r²SCAN run on CsNa₂H₂F (space group Immm), neutral missing Na atom, relative to the pure elements, supercell of 30 atoms finished: energy of formation = 3.1 eV
PBEsol run on Na₂LiRhH₆ (space group P3̄m1), neutral Li-on-Na antisite, relative to the pure elements, supercell of 60 atoms finished: energy of formation = -0.1 eV
PET-OMat-S (machine-learned potential) run on BaIr₂Sn₂ (space group I4/mmm), neutral missing Ba atom, relative to the pure elements, supercell of 25 atoms finished: energy of formation = 2.6 eV
HSE06 run on Sn2Si9C (space group P3m1), neutral Si-on-Sn antisite (next to 3 C and 1 Si), 36-atom cell, from the pure elements (remark: doubtful: it includes the strain energy of another functional's geometry) finished: energy of formation = 0.2 eV
MACE-MPA-0 (machine-learned potential) run on HfFe₅ (space group F4̄3m), neutral C in an interstitial position, 24-atom supercell, Fe-rich conditions finished: energy of formation = 0.7 eV
MACE-MPA-0 (machine-learned potential) run on Mo3Ni2N (space group P4132), neutral N vacancy, 24-atom cell, from the pure elements finished: energy of formation = 1.5 eV
PET-OMat-S (machine-learned potential) run on MgNiAu₆ (space group P4/mmm), neutral Au-on-Ni antisite, relative to the pure elements, supercell of 32 atoms finished: energy of formation = -0.4 eV
HSE06 run on ScNi₂Au (space group P4/mmm), neutral missing Au atom, relative to the pure elements, supercell of 32 atoms (remark: doubtful: it includes the strain energy of another functional's geometry) finished: energy of formation = 1.9 eV